First-principles data

Nb<sub>4</sub>GePN<sub>2</sub> (P-6m2, no. 187)
functional: PBEsol
compression modulus: 225 GPa

CuGa<sub>3</sub>P<sub>2</sub>S<sub>2</sub> (P-4m2, no. 115)
functional: PBEsol
compression modulus: 86 GPa

ZrIrRhNi (Pmmm)
functional: SevenNet-l3i5 (machine-learned potential)
compression modulus: 191 GPa

CaAsH (P21/m)
functional: PBEsol
compression modulus: 42 GPa

KLiZnO<sub>2</sub> (P3m1, no. 156)
functional: PBEsol
compression modulus: 77 GPa

Ru4ZrGe3 (Im-3m)
functional: PBEsol
compression modulus: 228 GPa

Fr<sub>2</sub>AgScBr<sub>2</sub>Cl<sub>4</sub> (I4/mmm, no. 139)
functional: PET-MAD-S 1.6 (machine-learned potential)
compression modulus: 26 GPa

Co2InB2 (Cmmm)
functional: HSE06
compression modulus: 203 GPa

CaLaRu<sub>4</sub>P<sub>4</sub> (Cmmm, no. 65)
functional: PET-OMat-S (machine-learned potential)
compression modulus: 85 GPa

Nb<sub>2</sub>W<sub>2</sub>CN<sub>3</sub> (Pmm2, no. 25)
functional: PBEsol
compression modulus: 363 GPa

Mg<sub>2</sub>HfGe<sub>3</sub>O<sub>10</sub> (Cm, no. 8)
functional: MACE-MPA-0 (machine-learned potential)
compression modulus: 146 GPa

CaSnS<sub>2</sub> (P4/mmm, no. 123)
functional: WC
compression modulus: 62 GPa

NbWMo<sub>4</sub> (Cmmm, no. 65)
functional: PBEsol
compression modulus: 272 GPa

LaNi<sub>3</sub>Zn<sub>2</sub> (Cmmm, no. 65)
functional: MACE-MPA-0 (machine-learned potential)
compression modulus: 95 GPa

HfTi<sub>2</sub>Au<sub>9</sub> (P-3m1, no. 164)
functional: MACE-MPA-0 (machine-learned potential)
compression modulus: 135 GPa

Ca<sub>3</sub>PN<sub>3</sub> (P4/mmm, no. 123)
functional: PET-MAD-S 1.6 (machine-learned potential)
compression modulus: 87 GPa

Ni<sub>5</sub>AuPd<sub>2</sub> (Cmmm, no. 65)
functional: PBEsol
compression modulus: 208 GPa

K<sub>2</sub>MgCdAs<sub>2</sub> (P-4m2, no. 115)
functional: PBEsol
compression modulus: 29 GPa

K<sub>2</sub>PbBr<sub>4</sub> (C2/m, no. 12)
functional: PBEsol
compression modulus: 14 GPa

BaGaAlSe4 (P4/nbm)
functional: PBEsol
compression modulus: 30 GPa

SrCa<sub>3</sub>Ag<sub>6</sub>Ge<sub>2</sub> (R3m, no. 160)
functional: PET-MAD-S 1.6 (machine-learned potential)
compression modulus: 60 GPa

CdPbSe<sub>2</sub> (P4/mmm, no. 123)
functional: HSE06
compression modulus: 56 GPa

AgCuAl<sub>2</sub>Te<sub>4</sub> (I-42m, no. 121)
functional: HISS
compression modulus: 53 GPa

Ni<sub>2</sub>AgGe (P4/mmm, no. 123)
functional: MACE-MPA-0 (machine-learned potential)
compression modulus: 146 GPa